compound & space group & system & theory & remark & result & experimental value \\
\hline
NbOsSb & F-43m & - & r2SCAN & - & computed smallest direct gap 1.847 eV & - \\
SrGeCl & R-3m & - & r2SCAN+rVV10 & - & computed band gap 0.00 eV & - \\
ZrGe (zirconium monogermanide) & Cmcm & -1.5% biaxial strain in the (001) plane & r2SCAN & - & volume 18.5 Å³ per atom & - \\
InGa$_{3}$P$_{2}$Bi$_{2}$ & Amm2 & - & LDA & - & volume 26.2 Å³ per atom & - \\
CuAuCdGeS$_{3}$Te & P1 & - & vdW-DF-C09 & - & mean electron mass 0.23 electron masses & - \\
SrSiO3 & Pm-3m & +1.5% uniaxial strain along [110] & r2SCAN & - & density 5.484 g/cm³; mean distance to the nearest neighbour 1.984 Å; shortest distance from Sr to its first shell of neighbours 2.591 Å; longest distance from Sr to its first shell of neighbours 2.629 Å; mean transverse strain -0.292 % & unstrained SrSiO3 (hexagonal SrSiO3): density 3.65 g/cm³ (single crystal) \\
CGe$_{5}$Si$_{2}$ & P3m1 & - & r2SCAN-L & doubtful: it includes the strain energy of another functional's geometry & energy of formation 0.31 eV per atom & - \\
TaNb3CN3 & P3m1 & - & r2SCAN & - & density of states within about 0.2 eV of the Fermi level 0.303 states/eV per atom & - \\
Sc$_{6}$Sn$_{2}$SiTe$_{3}$ & C2/m & - & rev-vdW-DF2 & - & density of states within about 0.4 eV of the Fermi level 0.325 states/eV per atom & - \\
AlAsSnSe & P3m1 & - & rVV10 & - & energy of formation -0.35 eV per atom & - \\
Li4Hf2ZnIn5 & I4/mmm & - & HSE06 & - & density of states within about 0.4 eV of the Fermi level 0.306 states/eV per atom; energy of mixing from Li2HfZn3 and Li2HfIn3 in the P4/mmm structure -0.471 meV/atom & - \\
GaAl$_{3}$N$_{2}$As$_{2}$ & Cmm2 & - & r2SCAN & - & lowest optical phonon at the zone centre (negative if imaginary) 115.6 cm⁻¹ & - \\